First-principles data

1. MgCu2-type SrAl<sub>2</sub>, NSP calculation: PBE volumetric mass density 3.31 g/cm3, cohesion energy 3.08 eV/atom, N(E<sub>F</sub>) 0.49 per eV per atom [expt.: SrAl2 (orthorhombic, Imma): density = 3.12 g/cm³]
2. silver gold iodide (AgAu<sub>2</sub>I<sub>3</sub>) in P-42<sub>1</sub>m: r2SCAN+rVV10 shear modulus 7 GPa, E 19 GPa
3. Ca<sub>2</sub>AgGa intermetallic in Fm-3m: r2SCAN volumetric mass density 4.34 g/cm3, E<sub>compound</sub> − E<sub>competing</sub> phases 45 meV atom⁻¹, cohesion energy 2.84 eV/atom, N(E<sub>F</sub>) 0.60 per eV per atom
4. lithium manganese oxide (Li<sub>3</sub>MnO<sub>4</sub>) in Pmn2<sub>1</sub>: r2SCAN (remark: the magnetic order is undecided) maximum magnetic moment on an individual atom 1.48 μB, μ_0M_s 0.00 T, FM stabilisation energy against the most favourable competing order 0.0 meV per magnetic atom
5. copper zinc gallium sulfide (Cu<sub>3</sub>Zn<sub>2</sub>Ga<sub>3</sub>S<sub>8</sub>) in P222: HSE06 calculated band gap 2.0 eV
6. LaIr3Pt2 in P6/mmm: r2SCAN cell volume per atom 18 Å³/atom
7. Mn<sub>2</sub>CuAl intermetallic in Fm-3m: r2SCAN maximum magnetic moment on an individual atom 3.65 μB, μ_0M_s 0.00 T, magnitude of the spin polarisation of the Fermi-level density of states 0.0 %, FM stabilisation energy against the most favourable competing order -15 meV per magnetic atom
8. zinc molybdenum chloride (ZnMoCl<sub>4</sub>) in C2/m: r2SCAN+U+rVV10 volumetric mass density 3.22 g/cm3